First-principles data

At the PBEsol level, TiNbAl6 [C2/m, No. 12] shows a density of states within about 0.2 eV of the Fermi level of 0.335 states/eV per atom, a shear modulus (Hill average) of 101.5 GPa, a Young's modulus (Hill average) of 238.6 GPa, a Poisson's ratio (Hill average) of 0.175, a longitudinal speed of sound in a polycrystal of 8.005 km/s and a transverse speed of sound in a polycrystal of 5.023 km/s.
At the r²SCAN level, neutral antisite Ni on the Sb sublattice (5-fold site) in Ni3Sn2Sb2 [P1, No. 1] (supercell of 35 atoms) shows a mean outward shift of the defect site's first shell of neighbours of 0.068 Å and a largest shift of a host atom of 0.326 Å.
According to MACE-MPA-0 (machine-learned potential), La3Cu2 [I4/mmm, No. 139] has an elastic constant C44 of 19.43 GPa, a Poisson's ratio (Hill average) of 0.306, a longitudinal speed of sound in a polycrystal of 3.067 km/s, a transverse speed of sound in a polycrystal of 1.621 km/s and an elastic Debye temperature of 180.2 K.
According to HSE06, CaZn2TeO6 [R3] has a mean electron effective mass of 0.33 m_e.
At the PBEsol level, a substitutional Ga impurity at the Co site in γ′-TaCo3 (1-in-24 replacement) shows a substitution energy of -0.1 eV.
As measured, VO2 (P21/c) has a work function of 4.81 eV. According to PBEsol, the (110) surface of VO2 [I4/m] (14.1 Å film) has a work function of 5.5 eV.
According to HSE06, Au substituting for Ni (site 2 of 2) in CoNi3Al4 [Pmmm] (1 in 12) (remark: doubtful: the cells may be in different spin or electronic states, so their differences needn't come from the stated change) has a density of states within about 0.4 eV of the Fermi level of 0.270 states/eV per atom and a net spin moment of the cell of 6.631 μB.
At the r²SCAN level, a substitutional Si impurity at the Al site in MgLaPt4Al2 [R-3m, No. 166] (1-in-8 replacement) shows a substitution energy of 0.7 eV.
At the HSE06 level, Pb substituting for Ni in B20 NiSi [P213] (6.25% Pb) shows a density of states within about 0.4 eV of the Fermi level of 0.232 states/eV per atom.
According to LDA, a neutral Cd vacancy defect (site 5 of 5) in Cd5ZnS5Te [P3m1, No. 156] (supercell of 36 atoms) has a theoretical gap between filled and empty levels of 0.000 eV.
According to MS0, the (010) surface of Ag2CdSiS3Se [Cm, No. 8] (slab thickness = 11.7 Å) has an ionization energy of 6.0 eV.
According to HSEsol, a (100) surface slab of Ca4GeS5 (thickness: approx. 9 Å, indexing: ordered cell, substitution: Cd for outermost Ca) has an ionization energy of 5.5 eV.
At the r²SCAN level, a substitutional Pb impurity at the Al site (site 3 of 4) in Ga2Al4P5As [Cm, No. 8] (1-in-12 replacement) shows a lattice constant a of 12.99 Å, a lattice constant b of 3.921 Å, a lattice constant c of 11.09 Å, a mean distance from the doped site to its 4 nearest neighbours of 2.680 Å and a change in volume per atom of 2.303 %.
According to PBEsol, a substitutional Pb impurity at the In site (site 2 of 3) in Pt3In2 [P63/mmc, No. 194] (1-in-16 replacement) has a density of states within about 0.4 eV of the Fermi level of 0.231 states/eV per atom.
At the PBEsol level, a neutral Sb vacancy defect (next to 4 In) in In2Al3As3Sb2 [Imm2, No. 44] (50-atom supercell, referenced to the pure elements) shows a formation energy of 0.9 eV.
At the OFR2 level, neutral antisite Fe on the Pt sublattice (next to 8 Fe and 4 Pt) in Fe5Pt3 [Cmmm, No. 65] (in the platinum-rich limit, using a cell of 32 atoms) (remark: doubtful: it includes the strain energy of another functional's geometry) shows a formation energy of 1.1 eV.
At the PET-MAD-S 1.6 (machine-learned potential) level, a neutral C vacancy defect (site 2 of 5) in Nb2Si3C5 [P3m1, No. 156] (40-atom supercell, referenced to the pure elements) shows a formation energy of 2.3 eV.
At the r²SCAN level, the (11-20) surface of YTaN2 [P63/mmc, No. 194] (slab thickness = 7.9 Å) shows a mean distance to the nearest neighbour of 2.147 Å, a distance between the film's outermost nuclei of 6.859 Å and a shortest distance between two atoms of 1.969 Å.
At the MACE-MPA-0 (machine-learned potential) level, neutral antisite Zn on the Mg sublattice (site 2 of 2) in MgZnO2 [P-421m, No. 113] (32-atom supercell, referenced to the pure elements) shows a formation energy of 2.3 eV.
At the MACE-MPA-0 (machine-learned potential) level, La3Y2Bi4Sb [Imm2] shows a shear modulus (Hill average) of 27.97 GPa, a Young's modulus (Hill average) of 70.19 GPa, a highest zone-centre vibration of the computed cell of 140.5 cm⁻¹, an energy of mixing from La5Bi4Sb and Y5Bi4Sb in the Immm structure of 13.58 meV/atom, a Poisson's ratio (Hill average) of 0.255 and a longitudinal speed of sound in a polycrystal of 3.381 km/s.
At the PBEsol+DMFT level, a neutral O vacancy defect in MgH6Cu3O6Cl2 [P-3m1, No. 164] (supercell of 36 atoms) shows a largest lasting moment of a d shell in the paramagnet of 0.930 μB and a largest instantaneous moment of a d shell of 0.972 μB.
According to HSE06, a neutral In vacancy in ZnInF5 [C2/c] (28-atom cell, from the pure elements) (remark: doubtful: it includes the strain energy of another functional's geometry) has a formation energy of 14.2 eV.
At the r2SCAN+D3(BJ) level, a nanosheet of 2H-NbTe2 (3-layer slab) shows a mean distance to the nearest neighbour of 2.796 Å, a height between the outermost atoms of 17.26 Å and a mean spacing of the layers of 6.800 Å.
At the HSE06 level, a substitutional vanadium impurity at the Os site in Rb2OsF2Br4 [C2/m, No. 12] (1-in-4 replacement) shows a theoretical gap between filled and empty levels of 1.659 eV, a net spin moment of the cell of 7 μB and a largest spin moment on one atom of 1.193 μB.